Relaxed structures from a DFT study of Ni(iPr-dad)2 adsorbed on Al/Ni-terminated NiAl(110) precovered with 0.6 iPr-dad per nm²

They can include metastable forms and reference structures, such as a clean host or a free molecule. Learned potentials proposed many of the starting structures, and made any amorphous part.

A slab (Al56C24H48N6Ni57), relaxed in rev-vdW-DF2 with the first 56 atoms held:
191
Lattice="14.112 0 0 -4.704 11.6418 0 0 0 30" pbc="T T F"
Ni 0 0 6
Ni 7.056 0 6
Al 4.704 0.832 6
Al 11.76 0.832 6
Ni 2.352 1.663 6
Ni 9.408 1.663 6
Al 0 2.495 6
Al 7.056 2.495 6
Ni 4.704 3.326 6
Ni 11.76 3.326 6
Al 2.352 4.158 6
Al 9.408 4.158 6
Ni 0 4.989 6
Ni 7.056 4.989 6
Al -2.352 5.821 6
Al 4.704 5.821 6
Ni 2.352 6.652 6
Ni 9.408 6.652 6
Al 0 7.484 6
Al 7.056 7.484 6
Ni -2.352 8.316 6
Ni 4.704 8.316 6
Al 2.352 9.147 6
Al 9.408 9.147 6
Ni 0 9.979 6
Ni 7.056 9.979 6
Al -2.352 10.81 6
Al 4.704 10.81 6
Ni 3.528 0 8.037
Ni 10.584 0 8.037
Al 1.176 0.832 8.037
Al 8.232 0.832 8.037
Ni 5.88 1.663 8.037
Ni 12.936 1.663 8.037
Al 3.528 2.495 8.037
Al 10.584 2.495 8.037
Ni 1.176 3.326 8.037
Ni 8.232 3.326 8.037
Al -1.176 4.158 8.037
Al 5.88 4.158 8.037
Ni 3.528 4.989 8.037
Ni 10.584 4.989 8.037
Al 1.176 5.821 8.037
Al 8.232 5.821 8.037
Ni -1.176 6.652 8.037
Ni 5.88 6.652 8.037
Al 3.528 7.484 8.037
Al 10.584 7.484 8.037
Ni 1.176 8.316 8.037
Ni 8.232 8.316 8.037
Al -1.176 9.147 8.037
Al 5.88 9.147 8.037
Ni -3.528 9.979 8.037
Ni 3.528 9.979 8.037
Al 1.176 10.81 8.037
Al 8.232 10.81 8.037
Ni 7.061 0.007 10.033
Ni 9.409 1.655 10.043
Ni 4.738 3.337 10.02
Ni 11.756 3.307 10.043
Al 2.37 4.178 10.04
Ni 0.004 4.991 10.022
Ni 7.057 4.981 10.046
Al 11.747 5.808 10.045
Ni 9.385 6.628 10.017
Ni 2.366 6.671 10.026
Ni 4.71 8.322 10.036
Al 2.359 9.169 10.046
Ni 7.044 9.964 10.035
Al 4.7 0.826 10.095
Al 11.754 0.817 10.056
Ni 2.343 1.659 10.074
Al -0.007 2.506 10.065
Al 7.07 2.496 10.066
Al 9.405 4.146 10.069
Al 4.716 5.826 10.067
Al 0.005 7.491 10.075
Al 7.045 7.47 10.053
Al 9.394 9.127 10.056
Ni -0.026 9.993 10.124
Al -2.361 10.806 10.143
Al 4.703 10.81 10.07
Ni -4.68 11.634 10.099
Ni -2.34 8.344 10.157
Ni -1.199 6.598 11.946
Ni 12.908 1.646 11.981
Ni 5.918 1.7 11.99
Ni 8.242 3.317 12.01
Ni 1.216 3.388 11.95
Ni 10.586 4.948 11.991
Ni 3.541 5.022 11.986
Ni 5.889 6.654 12.002
Ni 1.255 8.323 11.961
Ni 8.173 8.266 11.979
Ni 3.538 9.975 11.998
Ni 5.866 11.636 12.003
Al 3.582 2.56 12.073
Al 10.537 7.395 12.123
Ni -3.626 9.848 12.073
Al 8.186 10.796 12.131
Ni -1.146 11.625 12.104
Al 8.235 0.821 12.192
Al 1.138 0.94 12.181
Al 10.586 2.475 12.188
Al -1.159 4.135 12.182
Al 5.89 4.18 12.239
Al 1.177 5.846 12.165
Al 8.23 5.8 12.209
Al 3.554 7.491 12.179
Al 5.868 9.143 12.201
Al 1.218 10.834 12.191
Al -1.054 9.089 12.362
N 2.18 0.207 13.632
C -3.261 10.633 13.975
H 2.888 2.016 14.347
N -1.442 8.996 14.271
H 8.389 3.237 14.393
H -4.213 10.847 14.481
H -0.046 7.508 14.572
C -2.646 9.476 14.551
H 6.021 2.584 14.74
C 2.53 1.068 14.809
H -2.314 6.441 14.829
H 4.523 0.232 15.014
H 2.806 6.16 15.028
H 7.587 9.926 15.047
H 0.496 1.83 15.05
H 3.878 3.974 15.244
H 4.045 7.425 15.187
C -0.826 7.999 15.181
H 8.553 8.435 15.165
C 6.031 3.503 15.336
H -3.267 8.938 15.285
H 10.532 3.699 15.444
H 9.528 5.169 15.427
C 8.408 3.317 15.511
H 6.181 7.931 15.516
C 3.665 0.501 15.649
C 4.865 4.235 15.639
H 7.634 1.283 15.731
C 1.316 1.428 15.667
H 9.407 1.399 15.661
C 3.289 6.848 15.741
C -1.786 6.914 15.672
C 7.93 9.139 15.738
N 7.154 3.994 15.87
C 9.624 4.162 15.862
C 8.498 1.886 16.05
H 0.584 9.453 15.997
H 2.526 7.551 16.109
H 0.942 0.558 16.229
H -1.208 6.13 16.185
H -1.366 11.246 16.194
C 6.724 8.418 16.342
H 5.379 10.116 16.301
H 3.994 1.246 16.392
H 1.602 2.196 16.403
H -2.529 7.294 16.392
C -0.139 8.704 16.352
N 5.066 5.266 16.452
H 8.543 9.613 16.523
H 9.755 4.272 16.949
C 3.922 6.078 16.899
H 2.388 4.523 16.952
Ni 6.858 5.49 16.981
H 0.395 7.966 16.97
H -0.878 9.208 16.995
C 5.782 9.405 17.039
H 8.54 1.87 17.15
N 7.169 7.324 17.224
H 4.936 8.888 17.515
C 2.888 5.224 17.639
H 4.341 6.798 17.619
H 6.309 9.984 17.814
H 2.114 5.868 18.083
C 7.864 7.614 18.323
H 3.364 4.644 18.444
H 8.641 3.413 18.539
H 6.171 3.285 18.632
N 7.864 5.327 18.565
H 8.109 8.638 18.615
C 8.262 6.492 19.072
C 8.106 4.055 19.259
C 6.759 3.385 19.555
H 6.914 2.386 19.988
H 8.836 6.574 19.996
H 6.182 3.993 20.27
H 9.946 4.61 20.308
C 8.967 4.156 20.517
H 9.143 3.146 20.912
H 8.469 4.741 21.305

A slab (Al56C24H48N6Ni57), relaxed in rev-vdW-DF2 with the first 56 atoms held:
191
Lattice="14.112 0 0 -4.704 11.6418 0 0 0 30" pbc="T T F"
Ni 0 0 6
Ni 7.056 0 6
Al 4.704 0.832 6
Al 11.76 0.832 6
Ni 2.352 1.663 6
Ni 9.408 1.663 6
Al 0 2.495 6
Al 7.056 2.495 6
Ni 4.704 3.326 6
Ni 11.76 3.326 6
Al 2.352 4.158 6
Al 9.408 4.158 6
Ni 0 4.989 6
Ni 7.056 4.989 6
Al -2.352 5.821 6
Al 4.704 5.821 6
Ni 2.352 6.652 6
Ni 9.408 6.652 6
Al 0 7.484 6
Al 7.056 7.484 6
Ni -2.352 8.316 6
Ni 4.704 8.316 6
Al 2.352 9.147 6
Al 9.408 9.147 6
Ni 0 9.979 6
Ni 7.056 9.979 6
Al -2.352 10.81 6
Al 4.704 10.81 6
Ni 3.528 0 8.037
Ni 10.584 0 8.037
Al 1.176 0.832 8.037
Al 8.232 0.832 8.037
Ni 5.88 1.663 8.037
Ni 12.936 1.663 8.037
Al 3.528 2.495 8.037
Al 10.584 2.495 8.037
Ni 1.176 3.326 8.037
Ni 8.232 3.326 8.037
Al -1.176 4.158 8.037
Al 5.88 4.158 8.037
Ni 3.528 4.989 8.037
Ni 10.584 4.989 8.037
Al 1.176 5.821 8.037
Al 8.232 5.821 8.037
Ni -1.176 6.652 8.037
Ni 5.88 6.652 8.037
Al 3.528 7.484 8.037
Al 10.584 7.484 8.037
Ni 1.176 8.316 8.037
Ni 8.232 8.316 8.037
Al -1.176 9.147 8.037
Al 5.88 9.147 8.037
Ni -3.528 9.979 8.037
Ni 3.528 9.979 8.037
Al 1.176 10.81 8.037
Al 8.232 10.81 8.037
Ni 7.069 0.016 10.008
Al 11.751 0.817 10.043
Ni 9.405 1.663 10.04
Ni 4.721 3.33 10.041
Ni 11.751 3.321 10.028
Al 2.37 4.161 10.045
Ni 0 4.999 10.031
Ni 7.058 4.988 10.046
Ni 9.393 6.64 10.035
Ni 2.366 6.661 10.037
Ni 4.71 8.313 10.039
Al 2.372 9.158 10.043
Ni 7.032 9.96 10.02
Al 4.697 0.831 10.095
Ni 2.355 1.632 10.109
Al 0.006 2.499 10.078
Al 7.063 2.504 10.064
Al 9.405 4.156 10.071
Al 4.713 5.82 10.071
Al 11.751 5.813 10.058
Al 0.009 7.475 10.065
Al 7.044 7.468 10.056
Ni -2.348 8.334 10.104
Al 9.388 9.132 10.051
Ni -0.005 9.974 10.079
Al -2.358 10.798 10.143
Al 4.703 10.811 10.063
Ni -4.67 11.639 10.158
Ni 12.876 1.661 11.947
Ni 10.56 0.004 11.996
Ni 5.924 1.692 11.992
Ni 8.236 3.324 12.005
Ni 1.212 3.409 11.963
Ni 3.532 5.004 11.99
Ni 10.578 4.968 12.003
Ni -1.197 6.629 11.982
Ni 5.883 6.649 12.007
Ni 1.24 8.332 11.954
Ni 8.175 8.268 11.979
Ni 3.556 9.971 11.993
Ni 3.522 0.037 12.098
Al 10.557 7.432 12.143
Ni -3.682 9.903 12.067
Al 1.26 10.843 12.093
Al 8.139 10.793 12.121
Al 8.239 0.826 12.181
Al 3.559 2.524 12.162
Al 10.577 2.491 12.179
Al -1.168 4.154 12.167
Al 5.881 4.172 12.232
Al 8.224 5.803 12.218
Al 1.172 5.858 12.187
Al 3.547 7.485 12.189
Al -1.083 9.079 12.191
Al 5.868 9.14 12.201
Al 1.175 0.963 12.336
N -1.436 10.313 13.636
C -2.821 9.983 13.957
N 0.868 0.577 14.232
H -0.617 2.026 14.328
H 0.482 10.533 14.394
H 8.511 2.823 14.511
H -2.918 9.019 14.48
C -3.76 10.922 14.493
H 6.174 2.17 14.746
C -0.534 10.41 14.828
H 1.528 3.008 15.037
H -0.307 8.248 15.032
H 7.703 9.104 14.988
H 3.838 0.9 15.056
C 0.008 1.462 15.052
H 3.743 6.654 15.139
H 9.625 10.483 15.189
H 3.996 3.491 15.28
H 2.632 5.28 15.303
H 8.555 7.578 15.308
C 6.152 3.04 15.411
H 12.488 0.069 15.469
C 8.527 2.884 15.626
H 10.643 3.317 15.598
H 9.608 4.763 15.562
C 4.971 3.756 15.7
H 6.116 7.357 15.723
C -0.508 9.129 15.664
C -0.821 11.638 15.683
H 7.802 0.831 15.835
H 9.571 0.986 15.755
C 0.897 2.477 15.768
C 7.988 8.395 15.78
C 3.131 6.09 15.858
C 13.167 0.751 16.005
N 7.252 3.516 15.997
C 9.716 3.759 15.999
C 8.655 1.451 16.154
H 2.349 6.76 16.248
H -1.456 8.969 16.2
H -1.78 11.537 16.215
H 0.281 3.223 16.294
H 5.553 9.658 16.333
H 4.675 0.129 16.437
H 0.292 9.2 16.417
H 12.547 1.51 16.506
H 1.552 1.977 16.5
N 5.146 4.772 16.536
C 6.741 7.855 16.482
H 8.643 8.907 16.505
H 13.697 0.185 16.789
C 3.994 5.561 17.005
H 9.822 3.869 17.089
Ni 6.907 4.971 17.147
C 5.927 8.985 17.121
H 8.703 1.431 17.254
N 7.143 6.8 17.426
H 2.736 3.862 17.532
H 4.426 6.42 17.538
H 5.061 8.592 17.674
H 6.535 9.587 17.814
C 3.182 4.744 18.016
H 2.369 5.354 18.437
C 7.784 7.106 18.552
H 6.321 2.663 18.652
H 8.783 2.963 18.739
H 3.827 4.399 18.837
N 7.867 4.815 18.76
H 7.983 8.136 18.86
C 8.198 5.989 19.299
C 8.151 3.542 19.435
C 6.84 2.769 19.615
H 7.037 1.767 20.025
H 8.734 6.078 20.244
H 6.174 3.308 20.308
H 9.871 4.179 20.634
C 8.907 3.664 20.757
H 9.113 2.657 21.146
H 8.315 4.2 21.514

A slab (Al56C24H48N6Ni57), relaxed in rev-vdW-DF2 with the first 56 atoms held:
191
Lattice="14.112 0 0 -4.704 11.6418 0 0 0 30" pbc="T T F"
Ni 0 0 6
Ni 7.056 0 6
Al 4.704 0.832 6
Al 11.76 0.832 6
Ni 2.352 1.663 6
Ni 9.408 1.663 6
Al 0 2.495 6
Al 7.056 2.495 6
Ni 4.704 3.326 6
Ni 11.76 3.326 6
Al 2.352 4.158 6
Al 9.408 4.158 6
Ni 0 4.989 6
Ni 7.056 4.989 6
Al -2.352 5.821 6
Al 4.704 5.821 6
Ni 2.352 6.652 6
Ni 9.408 6.652 6
Al 0 7.484 6
Al 7.056 7.484 6
Ni -2.352 8.316 6
Ni 4.704 8.316 6
Al 2.352 9.147 6
Al 9.408 9.147 6
Ni 0 9.979 6
Ni 7.056 9.979 6
Al -2.352 10.81 6
Al 4.704 10.81 6
Ni 3.528 0 8.037
Ni 10.584 0 8.037
Al 1.176 0.832 8.037
Al 8.232 0.832 8.037
Ni 5.88 1.663 8.037
Ni 12.936 1.663 8.037
Al 3.528 2.495 8.037
Al 10.584 2.495 8.037
Ni 1.176 3.326 8.037
Ni 8.232 3.326 8.037
Al -1.176 4.158 8.037
Al 5.88 4.158 8.037
Ni 3.528 4.989 8.037
Ni 10.584 4.989 8.037
Al 1.176 5.821 8.037
Al 8.232 5.821 8.037
Ni -1.176 6.652 8.037
Ni 5.88 6.652 8.037
Al 3.528 7.484 8.037
Al 10.584 7.484 8.037
Ni 1.176 8.316 8.037
Ni 8.232 8.316 8.037
Al -1.176 9.147 8.037
Al 5.88 9.147 8.037
Ni -3.528 9.979 8.037
Ni 3.528 9.979 8.037
Al 1.176 10.81 8.037
Al 8.232 10.81 8.037
Ni 7.062 0.007 10.033
Ni 9.41 1.655 10.043
Ni 4.738 3.336 10.021
Ni 11.756 3.306 10.043
Al 2.37 4.177 10.04
Ni 0.003 4.99 10.022
Ni 7.058 4.981 10.046
Al 11.747 5.807 10.045
Ni 9.385 6.627 10.018
Ni 2.366 6.67 10.026
Ni 4.711 8.322 10.037
Al 2.36 9.169 10.046
Ni 7.044 9.964 10.035
Al 4.7 0.825 10.094
Al 11.755 0.817 10.056
Ni 2.342 1.658 10.073
Al -0.007 2.505 10.065
Al 7.07 2.495 10.066
Al 9.405 4.146 10.069
Al 4.716 5.826 10.066
Al 0.005 7.49 10.075
Al 7.045 7.47 10.053
Al 9.394 9.126 10.056
Ni -0.026 9.992 10.124
Al -2.361 10.805 10.143
Al 4.704 10.81 10.07
Ni -4.68 11.633 10.1
Ni -2.341 8.342 10.155
Ni -1.199 6.596 11.946
Ni 12.909 1.645 11.982
Ni 5.918 1.699 11.989
Ni 8.243 3.316 12.01
Ni 1.216 3.386 11.95
Ni 10.586 4.947 11.992
Ni 3.542 5.021 11.986
Ni 5.889 6.653 12.002
Ni 1.256 8.322 11.96
Ni 8.174 8.265 11.98
Ni 3.539 9.974 11.998
Ni 5.867 11.636 12.004
Al 3.581 2.559 12.072
Al 10.538 7.395 12.124
Ni -3.624 9.848 12.073
Al 8.186 10.794 12.133
Ni -1.145 11.624 12.103
Al 8.235 0.82 12.192
Al 1.138 0.938 12.182
Al 10.587 2.475 12.191
Al -1.159 4.134 12.183
Al 5.891 4.18 12.239
Al 1.178 5.844 12.164
Al 8.23 5.798 12.211
Al 3.554 7.49 12.178
Al 5.869 9.143 12.203
Al 1.218 10.833 12.19
Al -1.055 9.088 12.36
N 2.182 0.204 13.632
C -3.256 10.628 13.975
H 2.89 2.013 14.346
N -1.435 8.995 14.272
H 8.38 3.203 14.415
H -4.207 10.842 14.484
H -0.033 7.511 14.569
C -2.634 9.478 14.562
H 5.998 2.575 14.717
C 2.531 1.066 14.808
H -2.3 6.439 14.829
H 4.523 0.228 15.017
H 0.497 1.829 15.047
H 2.817 6.197 15.001
H 7.695 9.836 15.059
H 3.857 3.975 15.207
H 4.073 7.439 15.201
C -0.814 7.999 15.181
H 8.624 8.328 15.233
C 6.006 3.489 15.319
H -3.245 8.948 15.309
C 8.38 3.284 15.532
H 10.51 3.649 15.518
H 9.518 5.127 15.464
H 6.23 7.887 15.516
C 4.84 4.226 15.617
C 3.664 0.499 15.651
H 7.589 1.255 15.745
C 1.317 1.427 15.665
H 9.364 1.359 15.711
C -1.771 6.911 15.672
C 3.299 6.866 15.732
C 8 9.056 15.774
N 7.126 3.969 15.872
C 9.594 4.122 15.908
H 0.594 9.457 15.995
C 8.45 1.855 16.078
H 2.541 7.574 16.1
H 0.941 0.557 16.227
H -1.189 6.127 16.183
H -1.368 11.245 16.197
H 5.456 10.096 16.255
H 3.994 1.246 16.391
H 1.603 2.195 16.401
N 5.039 5.246 16.443
H -2.512 7.289 16.394
C 6.762 8.371 16.352
C -0.126 8.705 16.351
H 8.599 9.53 16.569
H 2.339 4.535 16.882
C 3.9 6.065 16.887
H 9.694 4.238 16.997
Ni 6.825 5.451 16.998
H 0.411 7.968 16.967
H -0.866 9.207 16.995
C 5.821 9.384 17.012
H 8.469 1.846 17.179
N 7.157 7.275 17.256
H 4.951 8.888 17.465
C 2.839 5.212 17.592
H 4.316 6.765 17.628
H 6.337 9.959 17.797
H 2.068 5.86 18.036
H 3.292 4.608 18.392
C 7.813 7.555 18.381
H 6.119 3.193 18.503
H 8.588 3.369 18.64
N 7.771 5.268 18.618
H 8.062 8.576 18.683
C 8.165 6.427 19.143
C 7.974 3.99 19.315
C 6.62 3.292 19.476
H 6.753 2.289 19.91
H 5.968 3.88 20.142
H 8.7 6.5 20.09
H 9.702 4.548 20.541
C 8.708 4.09 20.65
H 8.848 3.08 21.058
H 8.132 4.672 21.385

A slab (Al56C24H48N6Ni57), relaxed in rev-vdW-DF2 with the first 56 atoms held:
191
Lattice="14.112 0 0 -4.704 11.6418 0 0 0 30" pbc="T T F"
Ni 0 0 6
Ni 7.056 0 6
Al 4.704 0.832 6
Al 11.76 0.832 6
Ni 2.352 1.663 6
Ni 9.408 1.663 6
Al 0 2.495 6
Al 7.056 2.495 6
Ni 4.704 3.326 6
Ni 11.76 3.326 6
Al 2.352 4.158 6
Al 9.408 4.158 6
Ni 0 4.989 6
Ni 7.056 4.989 6
Al -2.352 5.821 6
Al 4.704 5.821 6
Ni 2.352 6.652 6
Ni 9.408 6.652 6
Al 0 7.484 6
Al 7.056 7.484 6
Ni -2.352 8.316 6
Ni 4.704 8.316 6
Al 2.352 9.147 6
Al 9.408 9.147 6
Ni 0 9.979 6
Ni 7.056 9.979 6
Al -2.352 10.81 6
Al 4.704 10.81 6
Ni 3.528 0 8.037
Ni 10.584 0 8.037
Al 1.176 0.832 8.037
Al 8.232 0.832 8.037
Ni 5.88 1.663 8.037
Ni 12.936 1.663 8.037
Al 3.528 2.495 8.037
Al 10.584 2.495 8.037
Ni 1.176 3.326 8.037
Ni 8.232 3.326 8.037
Al -1.176 4.158 8.037
Al 5.88 4.158 8.037
Ni 3.528 4.989 8.037
Ni 10.584 4.989 8.037
Al 1.176 5.821 8.037
Al 8.232 5.821 8.037
Ni -1.176 6.652 8.037
Ni 5.88 6.652 8.037
Al 3.528 7.484 8.037
Al 10.584 7.484 8.037
Ni 1.176 8.316 8.037
Ni 8.232 8.316 8.037
Al -1.176 9.147 8.037
Al 5.88 9.147 8.037
Ni -3.528 9.979 8.037
Ni 3.528 9.979 8.037
Al 1.176 10.81 8.037
Al 8.232 10.81 8.037
Al 11.751 0.858 10.049
Ni 2.364 1.67 10.021
Ni 9.387 1.655 10.038
Al 0.016 2.511 10.05
Ni 4.706 3.341 10.044
Ni 11.777 3.342 10.043
Ni 0.019 5.005 10.046
Ni 7.036 4.999 10.047
Ni 2.346 6.645 10.019
Ni -2.352 8.346 10.05
Al 2.33 9.14 10.044
Ni -0.022 9.992 10.044
Ni 2.332 11.635 10.043
Al 4.697 0.841 10.069
Al 7.04 2.493 10.06
Al 9.409 4.132 10.055
Al 2.361 4.161 10.067
Al -2.322 5.822 10.057
Al 4.713 5.84 10.102
Ni 9.417 6.637 10.051
Al 0.002 7.499 10.056
Al 7.058 7.49 10.094
Ni 4.724 8.337 10.082
Al 9.397 9.143 10.083
Al -2.377 10.815 10.103
Al 4.682 10.822 10.051
Ni 9.374 11.627 10.091
Ni 7.065 9.972 10.165
Ni 3.532 0.032 12.008
Ni 10.54 0.058 11.956
Ni 5.87 1.675 12.001
Ni 12.958 1.729 11.968
Ni 8.207 3.251 11.993
Ni 1.188 3.356 11.998
Ni 10.627 4.936 11.972
Ni 3.513 4.984 12.005
Ni -1.086 6.658 11.999
Ni 1.15 8.336 11.996
Ni 3.448 9.981 11.961
Al 1.204 0.893 12.105
Al 8.28 5.632 12.124
Ni 5.883 6.691 12.095
Al 10.755 7.373 12.125
Al 3.463 7.481 12.111
Ni 8.481 7.973 12.071
Ni -3.575 9.949 12.072
Al 8.197 0.813 12.232
Al 3.53 2.506 12.192
Al 10.588 2.493 12.168
Al -1.147 4.181 12.202
Al 5.872 4.163 12.19
Al 1.206 5.832 12.22
Al -1.185 9.171 12.201
Al 5.775 9.28 12.204
Al 1.137 10.827 12.185
Al 8.146 10.959 12.23
N 6.266 8.176 13.684
N 9.046 10.113 13.7
C 7.642 7.905 13.927
C 8.809 8.734 13.948
H 0.722 0.102 14.398
H 7.817 6.974 14.489
H 9.624 8.237 14.493
H 4.4 8.399 14.559
H 4.957 5.982 14.726
H 3.661 10.592 14.664
C 5.407 8.097 14.912
C 9.599 10.891 14.865
H 9.841 1.052 15.011
H -2.724 9.663 15.017
H 12.461 0.373 15.141
H 10.542 3.202 15.127
H 3.611 3.714 15.051
H 1.807 9.553 15.124
H -0.294 10.877 15.148
H 8.148 4.211 15.281
C 3.38 11.41 15.335
C 8.893 0.91 15.536
H 5.336 3.552 15.482
C 5.299 6.693 15.492
H 5.957 10.108 15.536
H 4.27 1.349 15.591
C -3.486 10.111 15.674
C 8.503 11.481 15.749
H 1.954 1.92 15.896
C 4.309 3.47 15.868
H 6.259 6.338 15.899
C 5.882 9.097 15.96
H -0.49 9.341 16.021
C 0.022 10.314 16.039
C 1.527 10.093 16.053
N 2.278 11.357 16.078
C 10.546 3.107 16.226
H 4.57 6.692 16.317
H 6.87 8.803 16.348
H 10.16 9.318 16.28
H 7.997 10.704 16.337
N 8.414 1.76 16.435
C 4.046 2.061 16.401
C 8.271 4.197 16.376
H -2.975 10.794 16.364
H 13.656 0.56 16.451
H 11.169 2.243 16.502
H 11.024 4.013 16.625
H 4.174 4.21 16.674
H 8.754 5.138 16.689
C 2.578 1.903 16.803
C 9.13 2.995 16.787
H 7.277 4.134 16.841
H 5.184 9.13 16.809
H -0.293 10.863 16.941
Ni 6.786 1.201 17.225
H 1.436 8.258 17.213
H 2.404 0.955 17.333
H 3.023 9.075 17.275
C 1.935 9.237 17.256
H 2.236 2.727 17.448
N 5.013 1.779 17.475
H 9.197 2.996 17.891
H 1.645 9.741 18.192
C 4.713 2.076 18.74
N 6.923 1.531 19.066
H 3.724 2.419 19.05
H 8.955 1.217 19.154
C 5.791 1.947 19.634
C 8.13 1.327 19.878
H 3.119 10.818 19.984
H 8.46 3.455 20.221
C 8.025 0.016 20.664
H 5.71 2.171 20.7
C 8.45 2.515 20.791
H 4.259 11.456 21.202
H 9.439 2.377 21.252
H 7.209 0.069 21.4
H 7.716 2.615 21.604

A slab (Al56C24H48N6Ni57), relaxed in rev-vdW-DF2 with the first 56 atoms held:
191
Lattice="14.112 0 0 -4.704 11.6418 0 0 0 30" pbc="T T F"
Ni 0 0 6
Ni 7.056 0 6
Al 4.704 0.832 6
Al 11.76 0.832 6
Ni 2.352 1.663 6
Ni 9.408 1.663 6
Al 0 2.495 6
Al 7.056 2.495 6
Ni 4.704 3.326 6
Ni 11.76 3.326 6
Al 2.352 4.158 6
Al 9.408 4.158 6
Ni 0 4.989 6
Ni 7.056 4.989 6
Al -2.352 5.821 6
Al 4.704 5.821 6
Ni 2.352 6.652 6
Ni 9.408 6.652 6
Al 0 7.484 6
Al 7.056 7.484 6
Ni -2.352 8.316 6
Ni 4.704 8.316 6
Al 2.352 9.147 6
Al 9.408 9.147 6
Ni 0 9.979 6
Ni 7.056 9.979 6
Al -2.352 10.81 6
Al 4.704 10.81 6
Ni 3.528 0 8.037
Ni 10.584 0 8.037
Al 1.176 0.832 8.037
Al 8.232 0.832 8.037
Ni 5.88 1.663 8.037
Ni 12.936 1.663 8.037
Al 3.528 2.495 8.037
Al 10.584 2.495 8.037
Ni 1.176 3.326 8.037
Ni 8.232 3.326 8.037
Al -1.176 4.158 8.037
Al 5.88 4.158 8.037
Ni 3.528 4.989 8.037
Ni 10.584 4.989 8.037
Al 1.176 5.821 8.037
Al 8.232 5.821 8.037
Ni -1.176 6.652 8.037
Ni 5.88 6.652 8.037
Al 3.528 7.484 8.037
Al 10.584 7.484 8.037
Ni 1.176 8.316 8.037
Ni 8.232 8.316 8.037
Al -1.176 9.147 8.037
Al 5.88 9.147 8.037
Ni -3.528 9.979 8.037
Ni 3.528 9.979 8.037
Al 1.176 10.81 8.037
Al 8.232 10.81 8.037
Ni 2.363 1.669 10.021
Ni 9.388 1.655 10.039
Al 0.016 2.51 10.05
Ni 4.705 3.34 10.043
Ni 11.777 3.341 10.044
Ni 0.019 5.004 10.046
Ni 7.036 4.998 10.048
Ni 2.346 6.645 10.018
Ni -2.352 8.345 10.049
Al 2.329 9.139 10.044
Ni -0.024 9.991 10.044
Ni 2.332 11.635 10.043
Al 4.696 0.84 10.069
Al 11.751 0.857 10.05
Al 7.04 2.493 10.06
Al 9.409 4.131 10.055
Al 2.361 4.161 10.066
Al -2.322 5.821 10.057
Al 4.713 5.839 10.1
Ni 9.418 6.636 10.05
Al 0.002 7.498 10.056
Al 7.058 7.489 10.092
Ni 4.724 8.336 10.082
Al 9.397 9.144 10.083
Al -2.378 10.814 10.103
Al 4.682 10.821 10.051
Ni 9.373 11.627 10.091
Ni 7.064 9.97 10.166
Ni 3.531 0.031 12.009
Ni 10.537 0.055 11.958
Ni 5.87 1.675 12
Ni 12.958 1.728 11.968
Ni 8.207 3.25 11.994
Ni 1.187 3.355 11.999
Ni 10.628 4.934 11.973
Ni 3.513 4.983 12.004
Ni -1.087 6.658 11.999
Ni 1.149 8.336 11.996
Ni 3.448 9.98 11.961
Al 1.203 0.892 12.108
Al 8.281 5.63 12.124
Ni 5.884 6.686 12.092
Al 10.755 7.372 12.124
Al 3.462 7.479 12.11
Ni 8.48 7.971 12.066
Ni -3.575 9.951 12.074
Al 8.197 0.812 12.233
Al 3.529 2.505 12.189
Al 10.587 2.491 12.171
Al -1.147 4.18 12.203
Al 5.873 4.161 12.187
Al 1.206 5.831 12.221
Al -1.187 9.171 12.202
Al 5.773 9.275 12.209
Al 1.135 10.828 12.182
Al 8.144 10.956 12.228
N 6.264 8.157 13.681
N 9.037 10.108 13.7
C 7.642 7.893 13.921
C 8.805 8.727 13.943
H 0.721 0.088 14.411
H 7.823 6.961 14.482
H 9.622 8.231 14.486
H 4.397 8.345 14.561
H 3.591 10.483 14.633
H 4.994 5.937 14.72
C 5.409 8.059 14.911
C 9.578 10.886 14.87
H 9.778 0.929 15.022
H 3.631 3.687 15.01
H 1.679 9.484 15.017
H 12.448 0.39 15.103
H -2.768 9.633 15.062
H 10.492 3.063 15.168
H -0.409 10.806 15.167
H 8.11 4.106 15.304
C 3.305 11.296 15.308
H 5.346 3.433 15.436
C 8.821 0.789 15.53
H 4.176 1.284 15.543
C 5.326 6.652 15.487
H 5.927 10.077 15.538
C -3.535 10.094 15.702
C 8.471 11.492 15.73
H 1.89 1.97 15.827
C 4.318 3.402 15.824
H 6.292 6.312 15.893
C 5.869 9.065 15.96
H -0.586 9.243 15.998
C 1.435 9.983 15.979
C -0.066 10.213 16.029
N 2.192 11.242 16.033
C 10.481 2.961 16.265
H 4.598 6.637 16.313
H 6.863 8.786 16.347
H 10.088 9.31 16.302
H 7.944 10.723 16.31
H 13.617 0.57 16.438
N 8.334 1.635 16.429
C 3.981 2.006 16.352
C 8.218 4.075 16.401
H -3.026 10.772 16.4
H 11.092 2.088 16.543
H 4.221 4.143 16.635
C 2.504 1.923 16.74
H 10.963 3.859 16.678
H 8.707 5.005 16.734
C 9.057 2.858 16.808
H 5.172 9.086 16.811
H 7.216 4.017 16.85
H 1.375 8.092 17.048
H -0.346 10.736 16.957
H 2.968 8.897 17.092
C 1.882 9.067 17.123
Ni 6.693 1.075 17.194
H 2.276 0.986 17.27
N 4.925 1.68 17.433
H 2.199 2.765 17.38
H 9.11 2.842 17.912
H 1.629 9.523 18.093
C 4.612 1.948 18.701
N 6.806 1.358 19.043
H 3.625 2.3 19.006
H 8.829 0.991 19.151
C 5.674 1.776 19.606
C 7.999 1.114 19.866
H 2.932 10.613 19.947
H 8.376 3.23 20.234
C 3.146 11.44 20.637
H 5.58 1.972 20.677
C 8.334 2.285 20.795
H 4.072 11.208 21.185
H 9.312 2.119 21.27
H 2.323 11.507 21.364
H 7.59 2.395 21.597
